GaIn3Se2S2 in No. 160, at p = 3 GPa; rVV10; volume: 25.6 Å³ per atom
Zn3HgSe2STe in Pm; PET-OMat-S (machine-learned potential); transverse speed of sound in a polycrystal: 1.943 km/s; elastic Debye temperature: 218.7 K
Pb2SiGe3 in Cm, at 6 GPa; PET-OMat-S (machine-learned potential); lowest optical phonon at the zone centre (negative if imaginary): 26.50 cm⁻¹
AlPd2Y in No. 194; vdW-DF-cx; density of states within about 0.2 eV of the Fermi level: 0.547 states/eV per atom